1. monoclinic HfO2, scandium-on-hafnium substitution neighboring a silicon-on-hafnium substitution, charge 0, spin 1/2, about C1 symmetry, nucleus: Sc with 6 O at 2.05 to 2.27 Å, part of the defect, 3.04 Å from the atom with the most spin: r²SCAN on HSE06 geometries (remark: a lower, rearranged state exists) spin-up minus spin-down electron count in the atom's Voronoi cell 0.002 electrons